Simulation summary

SiGe (F-43m) with O on 1.56% of the Si sites (3.7×10²⁰ cm⁻³), ordered alloy, periodic array of neutral dopants, at the undoped r2SCAN lattice, site symmetry 3m, no spin-orbit coupling
functional: LAK on r2SCAN geometries
remark: not checked against measurements; another form is close in energy, and other methods may prefer it
E_c(L) − E_CBM in the undoped host: 0.451 eV

GaAs (space group F-43m) doped with 6.9×10²⁰ cm⁻³ Tl occupying 3.12% of the Ga sublattice, periodic dopants in charge state q = 0, undoped lattice parameters from r2SCAN, w/o SOC
functional: HSE06 on r2SCAN geometries
remark: not checked against measurements
E_c(L) − E_CBM in the undoped host: 0.411 eV
L-valley energy shift with respect to the CB edge due to doping: 0.000 eV

GaP (space group F-43m) doped with 7.7×10²⁰ cm⁻³ Te occupying 3.12% of the P sublattice, periodic dopants in charge state q = 0, undoped lattice parameters from r2SCAN, w/o SOC
functional: TASK on r2SCAN geometries
remark: not checked against measurements
E_c(L) − E_CBM in the undoped host: 0.232 eV
L-valley energy shift with respect to the CB edge due to doping: 0.043 eV
undoped-host Γ-valley offset E_Γ − E_c: 0.797 eV
Γ-valley energy relative to the conduction band edge (doped minus undoped): 0.094 eV

SiGe (F-43m) with 6.25% of the Ge atoms replaced by S (1.5×10²¹ cm⁻³), atomically ordered alloy, neutral dopants on a regular lattice, r2SCAN cell of the dopant-free crystal, SOC off
functional: HSE06 on r2SCAN geometries
remark: not checked against measurements; its carriers are neither clearly free nor bound
E_c(L) − E_CBM in the undoped host: 0.426 eV